MoCo (space group Pnma, orthorhombic)
functional: MACE-MPA-0 (machine-learned potential)
bulk modulus: 230 GPa

CrNi2Al (space group Fm-3m, cubic)
functional: PET-OMat-S (machine-learned potential)
remark: doubtful: the cell is unstable against strain in DFT
bulk modulus: 153 GPa

Ag8Ni (space group I4/mmm, tetragonal)
functional: PBEsol
bulk modulus: 127 GPa

Zr4MnPd3 (space group P4/mmm, tetragonal)
functional: PBEsol
bulk modulus: 154 GPa